DFT results

tetragonal Al3Ru4Si in P4/mmm by r²SCAN → worst-axis ρ0λ 10.1 ×10⁻¹⁶ Ω m²
orthorhombic Cu3Er2S5Tl in Cmcm by r²SCAN → mean Bader charge on thallium atoms 0.67 e, mean Bader charge on erbium atoms 1.91 e, mean Bader charge on copper atoms 0.47 e, mean Bader charge on sulfur atoms -1.18 e
monoclinic Br6CdPdRb in C2 by r²SCAN+rVV10 → splitting between the top valence band and the next same-spin band 0.70 eV
tetragonal Cu2Si2Th in I4/mmm by r²SCAN → bulk elastic modulus 138 GPa
Y2Mg3Pd4 in P-3m1 by r²SCAN → density of states at the Fermi energy 0.51 per eV per atom
monoclinic Br2ISc2 in C2/m by r²SCAN+rVV10 → electron mass parallel to the b-axis 1.1 m₀, electron effective mass along the c axis 1.9 m₀, conduction-band effective mass along the bc-plane normal 4.5 m₀
tetragonal GaMnPt2 in I4/mmm by r²SCAN → Ga 4p electron count per atom (filled states) 2.5, mean energy of the filled gallium 4p states measured from the Fermi level -4.64 eV
hexagonal AuC2InNb4 in P-6m2 by r²SCAN → interband part of Im ε(ω) at a photon energy of 0.5 eV 30, interband part of Im ε(ω) at a photon energy of 0.75 eV 37, interband part of Im ε(ω) at a photon energy of 1 eV 58, interband part of Im ε(ω) at a photon energy of 1.25 eV 33, interband part of Im ε(ω) at a photon energy of 1.5 eV 31, interband part of Im ε(ω) at a photon energy of 2 eV 20